Calculated properties

Ta2IrB2 [Immm] | r2SCAN meta-GGA | ε″ (interband, 0.5 eV) 55 | ε″ (interband, 0.75 eV) 51 | ε″ (interband, 1 eV) 40 | ε″ (interband, 1.25 eV) 36 | ε″ (interband, 1.5 eV) 31 | ε″ (interband, 2 eV) 23
Re2CaBa2N6 [No. 12] | r2SCAN meta-GGA | electron mass parallel to the c-axis 0.60 m₀ | effective mass of electrons along the crystallographic b axis 1.1 m₀ | electron effective mass perpendicular to the bc plane 28 m₀
PtFeSc2C [No. 123] | r2SCAN meta-GGA | density of states at the Fermi energy including spin-orbit interaction 0.59 per eV per atom | cohesive energy including spin-orbit coupling 5.78 eV per atom
La2AlVO6 [P21/c] | r2SCAN+U | shortest Al–O distance 1.90 Å | shortest V–O distance 1.98 Å | shortest La–O distance 2.40 Å
CuCaBaO3 [No. 12] | r2SCAN meta-GGA | shortest Cu–O distance 1.93 Å | shortest Ca–O distance 2.38 Å | shortest Ba–O distance 2.55 Å
K2Na2P2S6 [C2/m] | r2SCAN+rVV10 | energy above the hull (EAH) 9 meV atom⁻¹ | crystal binding energy relative to isolated atoms 3.53 eV per atom | volumetric mass density 2.09 g/cm³
HoSeF [Pnma] | r2SCAN meta-GGA | selenium electric field gradient (V_zz) 1.78 ×10²¹ V/m² | Se-site field-gradient asymmetry parameter 0.76 | fluorine electric field gradient (V_zz) -2.07 ×10²¹ V/m² | F-site field-gradient asymmetry parameter 0.06
IrBaRb2O5 [No. 71] | r2SCAN meta-GGA | b-axis hole mass m_h,b 2.2 m₀ | hole effective mass along the a axis 5.3 m₀
Tl2MnCl3F [Immm] | r2SCAN+U+rVV10 shifted to the HSE06 gap | RI (long-wavelength limit) 2.01 | electronic dielectric constant 4.06 | n at 589 nm 2.08 | zero-frequency electronic birefringence Δn(0) 0.041 | Δn(589 nm) 0.040 | ν_d 21
Zn2Au2CaBa [No. 164] | r2SCAN meta-GGA | ΔE_f -0.62 eV per atom
C13H10N2O3 [No. 2] | r2SCAN+rVV10 shifted to the HSE06 gap | RI (long-wavelength limit) 1.87 | electronic dielectric constant 3.49 | n at 589 nm 1.99 | zero-frequency electronic birefringence Δn(0) 0.463 | Δn(589 nm) 0.685 | photon energy hν at the 1 per micron onset of direct absorption 2.84 eV
C5H7CdCl2NO2 [No. 19] | r2SCAN + SOC | valence-band spin splitting 0.00 meV | spin splitting Δ_CB 0.00 meV
SbOF3 [No. 136] | r2SCAN+rVV10 | F 2p electron count per atom (filled states) 5.5 | fluorine 2p band centre (filled states only, valence band top at zero) -2.83 eV
Al2RhMg [No. 63] | r2SCAN meta-GGA | mean Bader basin volume V_Bader of Mg 6.3 Å^3 | mean Bader basin volume V_Bader of Rh 35.8 Å^3 | mean Bader basin volume V_Bader of Al 12.3 Å^3
VMnMgS4 [No. 44] | r2SCAN meta-GGA | Mn 3d electron count per atom (filled states) 5.2 | manganese 3d band centre (filled states only, Fermi level at zero) -3.71 eV | V 3d electron count per atom (filled states) 3.6 | vanadium 3d band centre (filled states only, Fermi level at zero) -2.01 eV | S 3p electron count per atom (filled states) 4.9 | sulfur 3p band centre (filled states only, Fermi level at zero) -3.46 eV
C8H8B2F4 [P21/c] | HSE06 hybrid DFT | computed band gap E_g 3.90 eV